trigonal Ga$_{2}$B$_{4}$As$_{3}$Sb$_{3}$ (space group P3m1) | MACE-MPA-0 (machine-learned potential) | Hill-averaged shear modulus G$_{H}$: 42.89 GPa | Young's modulus (Voigt–Reuss–Hill average): 111.7 GPa | C11: 158.5 GPa | C12: 64.73 GPa | C13: 56.02 GPa | C33: 174.1 GPa
rhombohedral Cu$_{8}$SF$_{6}$ (space group R-3) | r²SCAN | lowest optical-branch frequency at the BZ center (negative for an imaginary mode): 54.07 cm^-1